Simulation summary

| Formula | Symmetry | Case | Functional | Remark | E_form [eV] |
|---|---|---|---|---|---|
| Sr2CaSbBr3 | #123 | neutral Ca-on-Sr antisite defect, 28 atoms per supercell, pure elements as reference | PBEsol+D3(BJ) | doubtful: it includes the strain energy of another functional's geometry | 0.31 |
| InGa5As3Sb3 | #6 | neutral Sb vacancy (next to 4 Ga), 24 atoms per supercell, pure elements as reference | SevenNet-0 (machine-learned potential) | - | 1.86 |